First-principles data

1. Co₂Pd [I4/mmm], Cu atom occupying a Pd lattice site, 20% Cu doping: GGA-PBEsol a-axis lattice constant 2.572 Å, lattice parameter c 10.59 Å, average nearest-neighbor distance at the 12-coordinate dopant site 2.582 Å, volume change per atom -1.978 %
2. Cs₂AgCuBr₆ [I4/mmm]: GGA-PBEsol spectral reflectance at 589 nm 15.55 %, refractive index at a wavelength of 589 nm 1.289, optical constant k at λ = 589 nm 0.931, refractive index at a wavelength of 193 nm 2.241, optical constant k at λ = 193 nm 0.700
3. YHOS [P21/m], (010) surface, 9.7 Å film: GGA-PBEsol surface energy per unit area 0.80 J m⁻²
4. ScAl₅N₆(101̄0) slab [P31m], 9.6 Å thick: HISS computed band gap Eg 4.90 eV
5. La₂NiGa₆(311) slab [Fm3̄m], 10.6 Å thick: HSE06 near-Fermi-level density of states (DOS, window half-width ≈ 0.2 eV) 0.305 states/eV per atom
6. MgFeRhPt(110) slab [F4̄3m], 6.4 Å thick: HSE06 computed band gap Eg 0.00 eV
7. NiO2F [C2221], neutral O interstitial, 32-atom cell, from the pure elements: r²SCAN+rVV10 (remark: doubtful: it includes the strain energy of another functional's geometry) ΔEf -1.08 eV
8. CuBiS₂(100) slab [Fdd2], 3.8 Å thick: r²SCAN electron affinity χ 2.95 eV
9. TaSn₂(101) slab [I4/mcm], 6.5 Å thick: HSE06 computed band gap Eg 0.00 eV
10. Ni₉AgAu₂C₃ [P3̄m1]: GGA-PBEsol ΔHf 0.07 eV atom⁻¹
11. AuSnInSe₃(010) slab [Cmcm], 13.9 Å thick: HSE06 ionization energy 5.35 eV
12. YTa₇Se₄ [Amm2], middle one of the dopant pairs: rVV10 near-Fermi-level density of states (DOS, window half-width ≈ 0.4 eV) 0.645 states/eV per atom